r²SCAN run on Sc2Ga8Al in P4/mmm finished: ΔEf = -0.31 eV per atom